We ran HSE06 hybrid DFT on Y4PBr6 in Pbam and found that its calculated band gap Eg is 0.00 eV.
We ran r2SCAN meta-GGA on V2MoCr8 in C2/m and found that its calculated band gap Eg is 0.00 eV.
We ran HSE06 hybrid DFT on BaN4 in P-1 and found that its calculated band gap Eg is 0.00 eV.
We ran HSE06 hybrid DFT on Y6SnS4 in Cmcm and found that its calculated band gap Eg is 0.00 eV.
When moganite (SiO2) is calculated with GW (G0W0@r2SCAN), the calculated band gap Eg is 9.74 eV. In the lab, SiO2 (phase not stated) shows a band gap of 9.0 eV (indirect).
When KSnMoF6 in P3 is calculated with r2SCAN+U, the calculated band gap Eg is 4.09 eV.
We ran HSE06 hybrid DFT on ilvaite (CaFe3Si2O8(OH)) in Pnma and found that its calculated band gap Eg is 1.60 eV.
When C2H10CeCl3O3 in P-1 is calculated with HSE06 hybrid DFT, the calculated band gap Eg is 4.64 eV.
We ran r2SCAN+rVV10 on RbK2Tl3Br6 in C2/m and found that its calculated band gap Eg is 3.59 eV.
When UBr2Cl2 in C2/m is calculated with HSE06 hybrid DFT, the calculated band gap Eg is 2.96 eV.
When RbBa2Bi3O9 in P-3m1 is calculated with HSE06 hybrid DFT, the calculated band gap Eg is 0.00 eV.
When RhPd4Au in C2/m is calculated with HSE06 hybrid DFT, the calculated band gap Eg is 0.00 eV.
We ran r2SCAN+rVV10 on C12H10ClFN2O2 in P-1 and found that its calculated band gap Eg is 3.03 eV.
We ran r2SCAN+rVV10 on C14H24Br3CoN4 in P-1 and found that its calculated band gap Eg is 1.71 eV.
When Rb2YMg3F12 in R-3m is calculated with HSE06 hybrid DFT, the calculated band gap Eg is 0.00 eV.
When K3Tm2BiTe6 in C2/m is calculated with HSE06 hybrid DFT (remark: 4f levels left out), the calculated band gap Eg is 2.75 eV.
When K2VAs2 in Ibam is calculated with HSE06 hybrid DFT, the calculated band gap Eg is 0.87 eV.
We ran r2SCAN meta-GGA on CeOsP2 in R-3m and found that its calculated band gap Eg is 0.26 eV.
We ran HSE06 hybrid DFT on Na6BeO4 in P63mc and found that its calculated band gap Eg is 3.64 eV.
When CuZn4(TeO3)4Cl2 in P-1 is calculated with HSE06 hybrid DFT, the calculated band gap Eg is 3.78 eV.
We ran r2SCAN meta-GGA on Ca3Au4 in R-3 and found that its calculated band gap Eg is 0.00 eV.
We ran HSE06 hybrid DFT on LuHBr in R-3m and found that its calculated band gap Eg is 0.00 eV.
When Sc2HfRh5B2 in P4/mbm is calculated with r2SCAN meta-GGA, the calculated band gap Eg is 0.00 eV.
We ran HSE06 hybrid DFT on Ba2ZnAlF9 in Pnma and found that its calculated band gap Eg is 8.34 eV.